{"formula": "zinc blende AlN doped with 50% Ga on the cation sites", "case": "zero external stress, random alloy modelled by one Al24Ga24N48 SQS", "xc": "r²SCAN", "remark": "not checked against measurements", "energy difference from the wurtzite phase, E − E_wurtzite [meV per formula unit]": 24.4}
{"formula": "zinc blende GaN doped with 16.7% Sc on the cation sites", "case": "zero external stress, random alloy modelled by one Ga40Sc8N48 SQS", "xc": "r²SCAN", "remark": "not checked against measurements", "energy difference from the wurtzite phase, E − E_wurtzite [meV per formula unit]": 28.1}
{"formula": "zinc blende Al0.83Sc0.17N with La on 2.08% of the cation sites", "case": "stress-free, one quasi-random Al39Sc8LaN48 cell", "xc": "GGA-PBEsol", "remark": "not checked against measurements", "energy difference from the wurtzite phase, E − E_wurtzite [meV per formula unit]": 70.3}
{"formula": "layered hexagonal (held flat) AlN with Mg on 8.33% of the cation sites and Ta on 4.17% of the cation sites", "case": "stress-free, one quasi-random Al42Mg4Ta2N48 cell", "xc": "GGA-PBEsol", "remark": "not checked against measurements", "energy difference from the wurtzite phase, E − E_wurtzite [meV per formula unit]": 133.1}
{"formula": "zinc blende GaN doped with 8.33% In on the cation sites", "case": "zero external stress, random alloy modelled by one Ga44In4N48 SQS", "xc": "HSE06 on r2SCAN+rVV10 geometries", "remark": "not checked against measurements", "energy difference from the wurtzite phase, E − E_wurtzite [meV per formula unit]": 19.2}
{"formula": "layered hexagonal (held flat) AlN with Be on 2.08% of the cation sites and O on 2.08% of the anion sites", "case": "stress-free, one quasi-random Al47BeN47O cell", "xc": "r2SCAN+rVV10", "remark": "not checked against measurements", "energy difference from the wurtzite phase, E − E_wurtzite [meV per formula unit]": 219.9}
{"formula": "layered hexagonal GaN doped with 8.33 cat% Nd, held flat", "case": "zero external stress, random alloy modelled by one Ga44Nd4N48 SQS", "xc": "DFT-LDA", "remark": "not checked against measurements", "energy difference from the wurtzite phase, E − E_wurtzite [meV per formula unit]": 420.6}
{"formula": "h-AlN (layers fixed flat) with 25% Y on the cation sublattice in fully substituted c-axis columns", "case": "Al36Y12N48 cell at its equilibrium lattice parameters", "xc": "HSE06 on r2SCAN+rVV10 geometries", "remark": "not checked against measurements", "energy difference from the wurtzite phase, E − E_wurtzite [meV per formula unit]": 298.3}
{"formula": "layered hexagonal GaN doped with 4.17 cat% Gd, held flat", "case": "zero external stress, random alloy modelled by one Ga46Gd2N48 SQS", "xc": "HSE06 on r2SCAN+rVV10 geometries", "remark": "not checked against measurements", "energy difference from the wurtzite phase, E − E_wurtzite [meV per formula unit]": 459.6}
{"formula": "magnesium and titanium co-doped zinc blende AlN, 25 at.% Mg and 25 at.% Ti on the cation sublattice", "case": "zero external stress, random alloy modelled by one Al24Mg12Ti12N48 SQS", "xc": "r2SCAN+rVV10", "remark": "not checked against measurements", "energy difference from the wurtzite phase, E − E_wurtzite [meV per formula unit]": 84.4}
{"formula": "zinc blende Al0.83Sc0.17N with Gd on 16.7% of the cation sites", "case": "stress-free, one quasi-random Al32Sc8Gd8N48 cell", "xc": "r2SCAN+rVV10", "remark": "not checked against measurements", "energy difference from the wurtzite phase, E − E_wurtzite [meV per formula unit]": 98.6}
{"formula": "rock salt GaN with Sc on 25% of the cation sites", "case": "stress-free, one quasi-random Ga36Sc12N48 cell", "xc": "HSE06 on r2SCAN+rVV10 geometries", "remark": "the same calculation in r2SCAN+rVV10 missed its lab check", "energy difference from the wurtzite phase, E − E_wurtzite [meV per formula unit]": 520.8}